DFT results

[r²SCAN] monoclinic Be2Cu2GeO5 (Cc, #9): magnetic moment = 0.0 μ_B/atom
[r2SCAN+U] monoclinic CoCs2NiO4 (C2, #5): G = 19 GPa, Young's modulus = 51 GPa
[r²SCAN] monoclinic Al2Cu2O5 (P2/c, #13): site magnetic moment (max.) = 0.62 Bohr magnetons, μ_0M = 0.00 T, ferromagnetic stabilization energy relative to the lowest competing magnetic order = -32 meV per magnetic atom
[r2SCAN+D4] triclinic S14Se2W3 (P1, #1): theoretical density = 4.35 g/cm³, decomposition energy (negative if stable) = 62 meV atom⁻¹
[r²SCAN] TiPd3Si3 (Cmc21): E_form = -0.6 eV atom⁻¹
[r²SCAN] cubic Be3Cs2F12Mg2 (P213, #198): theoretical density = 3.70 g/cm³, decomposition energy (negative if stable) = -20 meV atom⁻¹, cohesive energy = 4.98 eV atom⁻¹
[r²SCAN] Ba5Ta4O15 (P-3m1): magnetic moment = 0.0 μ_B/atom
[r2SCAN+U] monoclinic BaHfNi2O6 (Cm, #8): E_form = -2.3 eV atom⁻¹
[HSE06] orthorhombic Ge2Mg5P10Sn3 (Pna21, #33): theoretical minimum direct energy gap = 2.37 eV
[the learned potential PET-MAD, at its own relaxed structure and not DFT's] monoclinic HfSe4Sn (C2/m, #12): MLIP-relaxed volume = 26.21 Å^3/atom, E_f (MLIP energies, MLIP-relaxed geometries) = -0.728 eV atom⁻¹, ML-potential decomposition energy (negative if stable, all structures relaxed with the same potential) = 253 meV atom⁻¹
[r2SCAN+U] V3MoO6 (R3): theoretical density = 5.40 g/cm³, decomposition energy (negative if stable) = 14 meV atom⁻¹
[r2SCAN+rVV10] orthorhombic Se5Sn2Sr (Pccn, #56): mean atomic volume = 27 Å^3/atom